First-principles data

Q: What does r2SCAN+rVV10 give for a single Mn atom adsorbed at an A-type, square-microfaceted step of Re(0001) (remark: functionals disagree on its spin)?
A: The distance to the nearest Re atom at the step's foot is 2.67 angstrom, the atoms-in-molecules (Bader) charge at the step foot is 0.53 e and the magnitude of the Hirshfeld-partitioned spin moment at the step foot is 4.17 Bohr magnetons.

Q: What does r2SCAN+rVV10 give for the ligand transfer F* + BFCl2 → Cl* + BF2Cl, which hands Cl to a top Li atom (originally bonded to 5 F) on LiF(100) facet (A = 1.18 nm² per surface cell)?
A: The zero-point energy correction to the pre-reaction adsorption energy is 0.01 eV and the change in zero-point energy from the separated reactants to the separated products is 0.02 eV.

Task: estimate the HSE06 on r2SCAN geometries result for a Zn atom (neighbours O at 1.93, 1.99 and 2.00 Å; H at 1.65 Å; nearest metal Zn at 2.84 Å; 1.65 Å from the defect) at an O vacancy holding one H (charge -1; as H on metal; the missing O was bonded to 1 In, 1 Ga and 2 Zn; nearest metals Zn at 1.9 Å, Zn at 2.0 Å, Ga at 2.0 Å, In at 2.2 Å and Zn at 2.8 Å) in amorphous In-Ga-Zn oxide (In:Ga:Zn = 1:3:6) (remark: such values missed their lab check; a learned potential made the glass; it may ionize in a larger cell; metals trap two of the electrons, and in HSE06 such forms are almost never as stable as charge +1).
Answer: ⁶⁷Zn C_Q 17.8 MHz and electric field gradient asymmetry parameter 0.37

Q: What does HSE06 on r2SCAN geometries give for an O atom (bonded to 2 Ga and 1 Zn; to 2 Ga and 2 Zn without the defect; 2.62 Å from the defect) at an O vacancy (charge +2; the missing O was bonded to 1 In, 1 Ga and 2 Zn; nearest metals Zn at 2.2 Å, Zn at 2.4 Å, Ga at 2.5 Å, In at 2.6 Å and Ga at 3.5 Å) in InGaZnO4 in the amorphous state (remark: such values missed their lab check; a learned potential made the glass)?
A: The electric quadrupole coupling constant C_Q of the O-17 nucleus is 3.53 MHz.

Task: estimate the GGA-PBEsol result for K_i in boron nitride (BN) (space group F-43m) (in the lowest-lying minimum on its diffusion path) (remark: a rival form or path lies close; not checked against measurements).
Answer: lowest principal elastic dipole moment at charge +1 and E_F = E_v (positive sign: defect expands the lattice) 19.1 eV, intermediate principal value of the elastic dipole tensor (positive = expansive) for charge state +1, Fermi level at the VBM 19.1 eV and highest principal component of the elastic dipole tensor, P_max (charge state +1, Fermi level at the valence band maximum, positive for expansion of the host) 96.5 eV

Task: estimate the r2SCAN on HSE06 geometries result for the F_O-Ca_Al complex in sapphire (aluminum oxide) (charge -1, spin 1/2, about C1 symmetry, nucleus: O with 4 Al at 1.86 to 1.99 Å, 1.88 Å from the atom with the most spin) (remark: this charge is never the stable one; in a test radical the isotropic part was over 25% off the all-electron value).
Answer: isotropic part of the ¹⁷O hyperfine tensor -101 MHz and ¹⁷O dipolar hyperfine coupling T (A∥ = a_iso + 2T) -6.18 MHz

Q: What does r2SCAN+rVV10 give for the reaction Si-O + HBr → Si-Br + H-O of one molecule with one Si-O bond in amorphous Hf2Si2O5N2 (at one 1.68 Å bond picked as typical, with the attacked Si bonded to 2 O and 2 N, and the leaving O to 1 Si and 2 Hf at angles of 92° and 127° to the bond) (remark: this method missed its lab check on reaction energies; a learned potential made the glass; other bonds change too; the search is unsure in glasses with a metal; the molecule falls apart with no barrier; the attacked bond doesn't fully break)?
A: The Δ_rE relative to the infinitely separated molecule and glass, negative if exoergic is 0.87 eV.

Task: estimate the r2SCAN on r2SCAN+rVV10 geometries result for the reaction La-O + HBr → La-Br + H-O of one molecule with one La-O bond in La2Si2O7 in the amorphous state (attack at La in 8-fold O coordination, breaking a typical 2.64 Å bond to O, which has 1 Si and 3 La nearest neighbors and bond angles of 94°, 98° and 113° with that bond) (remark: the same calculation in r2SCAN+rVV10 missed its lab check on reaction energies; a learned potential made the glass; other bonds change too; the search is unsure in glasses with a metal; the molecule falls apart with no barrier; the attacked bond doesn't fully break).
Answer: Δ_rE relative to the infinitely separated molecule and glass, negative if exoergic 0.47 eV

Task: estimate the r2SCAN+rVV10 result for one Ru atom adsorbed on the Ag(111) slab with an applied equibiaxial tensile strain of 3% (remark: this method missed its lab check on metal adatoms).
Answer: energy change on adsorbing an isolated atom on the surface (negative if bound) -2.699 eV

Task: estimate the r²SCAN result for an O atom (bonded to 2 In and 2 Ga; to 1 In and 2 Ga without the defect; 3.43 Å from the defect) at an O vacancy (charge +2; the missing O was bonded to 3 Ga and 1 Zn; nearest metals Ga at 2.1 Å, Ga at 2.3 Å, Ga at 2.3 Å, Zn at 2.4 Å and Ga at 3.0 Å) in a-In–Ga–Zn–O with cation ratio In:Ga:Zn = 1:3:2 (remark: not checked against measurements; a learned potential made the glass; without the cell's charged background, about 0.2 eV higher per unit of positive charge; with the core hole its sign may differ).
Answer: ΔE_B(O 1s, initial state) with respect to the pristine-film O average 0.47 eV and O 1s binding energy shift without final-state effects, relative to the same atom in the absence of the defect 0.48 eV

Q: What does HSE06 (relaxed in HSE06) give for Cl on O's site in amorphous Ga2O3 (at an O site originally bonded to Ga at 1.79 Å, Ga at 1.86 Å, Ga at 1.98 Å) (remark: a learned potential made the glass; not checked against measurements; one site in one model)?
A: The Fermi level, counted upwards from the conduction band minimum, at which the ion takes two electrons and parts into a neutral O vacancy and a distant ion (charge +1) is -0.46 eV.

Task: estimate the r2SCAN on HSE06 geometries result for the Zr_Hf-Ti_Hf complex in o-hafnia (space group Pca2_1) (charge +1, spin 1/2, about C1 symmetry, nucleus: Ti with 7 O at 1.88 to 2.27 Å, part of the defect, 2.15 Å from the atom with the most spin) (remark: transition-metal guests' couplings missed their lab check; a lower, rearranged state exists; the electron may be partly the host's own; the orbital term is left out, and may be large; in a test radical the isotropic part was over 25% off the all-electron value).
Answer: dipolar hyperfine constant T for ⁴⁷Ti (A∥ = a_iso + 2T) -0.19 MHz

Task: estimate the GGA-PBEsol result for the band of the wag of CH2 bonded to two C (mixed with the C-C stretch of CH bonded to two C and Ru; bend of CH bonded to two C and Ru; one mode per cell) at the reacting site before the step O-H* + O-Ru(EtCp)* → (O)2Ru* + EtCpH (earlier: Ru(EtCp)(dmpd) binds at O-H and loses dmpd as Hdmpd; dmpd = 2,4-dimethylpentadienyl) on amorphous SiO2 with 4.1 OH/nm² (A_cell = 1.5 nm²) (remark: not checked against measurements; one small patch, and a learned potential made the glass; rough, from few k-points).
Answer: in-plane infrared intensity I_x + I_y per cell 8.4 km/mol

Q: What does ωB97M-V/SMD//B3LYP-D4 give for H2O2-mediated Zr–O bond scission in the ZrO2 model cluster Zr(OH)2F-OZr(OH)3 in water without cleavage of the etchant's O–O bond (3 extra explicit H2O, [etchant] = 1 M, incoming ligand coordinates to the metal first) (remark: this method missed its lab check; includes the metal's uptake of water; the metal may hold too few waters; forms with a further bridge, which can be much lower, were left out)?
A: The electronic energy of the third intermediate relative to the separated reactants, with the bond whole and a new group other than water on the metal is -175.6 kJ/mol, the ΔE_elec(TS4), 2 H transfers, referenced to separated reactants is -133.7 kJ/mol, the electronic energy of the fourth intermediate relative to the separated reactants (with the bond whole and a new group other than water on the metal) is -185.0 kJ/mol, the electronic energy of the fifth transition state (Zr–O bond breaking) relative to the isolated reactants is -134.2 kJ/mol and the electronic energy of the post-reaction complex with respect to the separated reactants is -146.2 kJ/mol.

Q: What does r2SCAN+rVV10 on rescaled PBEsol geometries give for the close-packed A-step edge (square microfacet) on the (111) face of nickel (Ni) (space group Fm-3m) (1 ML high, unreconstructed) (remark: not checked against measurements; not resolved from the numerical error)?
A: The step interaction parameter A (E_int/L = A/w² for step length L and terrace width w) is 55 meV Å.

Task: estimate the optB86b-vdW on r2SCAN geometries result for Hf migration by the vacancy mechanism in Ti2CN (space group I41/amd) (an ordered alloy, on Ti's site, paired with a vacancy of Ti) (remark: the same calculation in r2SCAN missed its lab check; diffusion in real samples may be far faster).
Answer: E_a for diffusion, equilibrium c_v, vs. bulk Ti 10.32 eV

Task: estimate the ωB97X-D3(BJ) result for the gas-phase protolysis Sn(CH3)4 + HCOOH → Sn(HCOO)(CH3)3 + CH4.
Answer: length of the first reactant's tin–carbon bond undergoing reaction 2.14 angstrom, Mayer bond order of the first reactant's reacting tin–carbon bond 1.02, net charge on the Sn atom in reactant 1 by Hirshfeld partitioning 0.52 e, length of the reacting H–O bond in the second reactant 0.97 angstrom and Mayer bond order of the reacting H-O bond in the second reactant 0.95

Task: estimate the RPBE ΔSCF on r2SCAN+rVV10 geometries result for an O atom (bonded to Si and Ti of the surface) of reacted SOCl2 (split into S (on Si and Ti), O (on Si and Ti) and 2 × Cl (on Ti)) on bare C54-TiSi2(001) (coverage 0.64 per nm²) (remark: not checked against measurements; the thin slab distorts; the surface is metastable, as it has a lower form; other products may be lower).
Answer: O 1s BE shift (after adding the work function of the surface without adsorbates, reference: O attached to S in SOCl2 vapor) -5.59 eV

Task: estimate the harmonic transition-state theory on optB88-vdW//rev-vdW-DF2 result for the reaction Co(CO)3(NO)* → Co(CO)2(NO)* + CO* on Co/Si-terminated CoSi(100) precovered with 5.1 CH3 per nm² (1.17 nm² cell) (remark: the same calculation in rev-vdW-DF2 missed its lab check on clean surfaces' barriers; the barrier may be too high, as the path starts above the reactants' lowest state; the layer rearranges into a higher form than its reference, and a lower one may exist; any barrier to entering the layer is left out; may be too fast, as any rise to the separated fragments isn't counted).
Answer: log10 γ (reaction probability per gas-phase collision with the surface, no blocking by the layer, 300 °C) 0.0

Task: estimate the r²SCAN result for scandium trialuminide (Al3Sc) (space group Pm-3m) (L12 phase, uniaxially compressed along [111] with the remaining stresses relaxed to zero) (remark: not checked against measurements; in r2SCAN an instability sets in before the peak).
Answer: ideal compressive strength σ_c (first local maximum in true stress) 44.6 GPa, engineering compression strain ε_peak corresponding to the peak stress 19 % and σ_ideal/E 0.223

Q: What does r²SCAN give for an In atom (bonded to 6 O; 3.66 Å from the defect) at an O vacancy with one H 4.3 Å away (charge -1; as H on metal; the missing O was bonded to 2 In and 1 Ga; the metals nearest to the vacant site are In at 1.8 Å, In at 2.0 Å, In at 2.2 Å, In at 2.3 Å and In at 3.8 Å) in amorphous In-Ga oxide (In:Ga = 2:1) (remark: such values missed their lab check, which had only other elements; a learned potential made the glass; it may ionize in a larger cell; metals trap two of the electrons, and in HSE06 such forms are almost never as stable as charge +1; the sign means little, as η is near 1)?
A: The ¹¹⁵In C_Q is 173 MHz and the electric field gradient asymmetry parameter is 1.

Task: estimate the PW6B95-D3(BJ)//ωB97X-D3(BJ) result for the gas-phase oxidative addition IrCl(CO)3 + CH3CH2I → Ir(C2H5)ClI(CO)3 (remark: the same calculation in ωB97M-V missed its lab check on transition metals' reaction enthalpies).
Answer: reaction enthalpy ΔH_r (298 K) -39.8 kJ/mol

Q: What does r2SCAN+rVV10 give for polar o-ZrO2 with 6.25% of the cations replaced by Sn (0% biaxially strained (111) film, disorder represented by a single Zr30Sn2O64 SQS, concerted polarization flip via Pbcm as the oxygens pass between cations from one side of their plane to the other) (remark: this method missed its lab check; real films switch at far lower fields)?
A: The forward-switching intrinsic E_c, from the steepest gradient of the energy–polarization path is 13.4 MV/cm and the homogeneous-switching coercive field from the path's steepest slope, backward is 13.8 MV/cm.

Task: estimate the r2SCAN with half a core hole result for an O atom (neighbours Ga at 1.87 Å (which has 4 O), Zn at 1.94 Å (4 O), In at 2.13 Å (5 O); 2.86 Å from the defect) at an O vacancy (charge +2; the missing O was bonded to 1 In and 2 Zn; nearest metals Zn at 1.9 Å, Zn at 2.2 Å, Zn at 2.6 Å, In at 3.0 Å and In at 3.4 Å) in a-In–Ga–Zn–O with cation ratio In:Ga:Zn = 1:1:4 (remark: such values missed their lab check; a learned potential made the glass).
Answer: O K-edge onset energy relative to that of the same atom in the defect-free cell -0.46 eV and O K-edge XANES centroid shift (same atom, with defect minus without) -0.02 eV

Task: estimate the HSE06 ΔSCF on r2SCAN geometries result for an In atom (neighbours O at 2.12, 2.20, 2.22, 2.26 and 2.44 Å; H at 1.81 Å; nearest metal Zn at 3.19 Å; 1.8 Å from the defect) at interstitial H (charge -1; as H on metal; nearest metals In at 1.8 Å, Zn at 2.2 Å, Zn at 2.5 Å, In at 2.7 Å and In at 3.0 Å) in amorphous In-Zn oxide (In:Zn = 2:1) (remark: not checked against measurements; a learned potential made the glass; usually not the lowest form at this charge; includes a lasting rearrangement of the glass; without the cell's charged background, about 0.2 eV higher per unit of positive charge).
Answer: XPS chemical shift ΔE_b of the In 3d level relative to its mean in the defect-free film -0.26 eV

Task: estimate the rev-vdW-DF2 result for the reaction SiH4* → SiH3* + H* on Mo(321) precovered with 1.8 acac per nm² (1.67 nm² cell, acac: acetylacetonate) (remark: this method missed its lab check on clean surfaces' barriers; the layer has a lower arrangement that the search missed; the clean surface's value is doubtful; the clean surface's cell may differ in width).
Answer: transition-state energy relative to that on the clean surface, both referenced to the gas phase 0.52 eV

Q: What does PBEsol on r2SCAN geometries give for vacancy-assisted Cd migration in tantalum diboride (TaB2) (space group P6/mmm) (occupying the Ta lattice site, associated with a missing Ta atom) (remark: not checked against measurements; a structure wasn't relaxed in its final electronic state)?
A: The solute–vacancy binding energy (positive = attractive) is 0.04 eV.

Q: What does PBEsol on r2SCAN geometries give for Ag on Nb's site in NbAl3 (space group I4/mmm) (remark: not checked against measurements)?
A: The heat of solution of silver (references: bulk Ag and bulk Nb) is 2.31 eV.

Task: estimate the r2SCAN on HSE06 geometries result for the v_O-Sr_La complex in hexagonal lanthana (space group P-3m1) (charge 0, spin 1/2, on the O site with 6 La at a mean 2.73 Å, about Cs symmetry, nucleus: O with 4 La at 2.30 to 2.45 Å, 2.3 Å from the atom with the most spin) (remark: in a test radical the isotropic part was over 25% off the all-electron value).
Answer: isotropic part of the ¹⁷O hyperfine tensor -5.18 MHz and ¹⁷O dipolar hyperfine coupling T (A∥ = a_iso + 2T) -0.75 MHz

Task: estimate the RPBE on r2SCAN geometries result for interstitial Sb in amorphous Ru37Ta37N26 (optimized from starting points in the largest free-volume pockets, avg. over sites) (remark: the same calculation in r2SCAN missed its lab check; a learned potential made the glass; single hops understate the barrier to diffusion).
Answer: smallest single-jump activation barrier 2.76 eV and saddle-point solution energy of the lowest-barrier hop vs. bulk Sb 3.74 eV

Task: estimate the optB88-vdW//rev-vdW-DF2 result for TaI5 adsorbed on Si-terminated TaSi2(10-12) precovered with 13.8 H per nm² (1.53 nm² cell) (remark: the same calculation in rev-vdW-DF2 missed its lab check on clean surfaces; an adsorbed state may be short-lived; the clean surface was searched harder than the layer; it binds differently on the clean surface).
Answer: shift in adsorption energy vs. the clean surface (positive if weaker) 1.15 eV

Q: What does HSE06 on r2SCAN+rVV10 geometries give for h-BN-like Zn0.67Mg0.33O with 8.33% Ga and 4.17% compensating vacancies on the cation sublattice, constrained to be planar (stress-free, Zn26Mg16Ga4O48 SQS supercell, one configuration) (remark: this method missed its lab check)?
A: The calculated band gap E_g (counting any defect levels) is 3.3 eV.